| Compound | Space group | Functional | Calculated E_gap [eV] |
|---|---|---|---|
| orthorhombic Au6Ca5 | Immm, #71 | r²SCAN | 0.0 |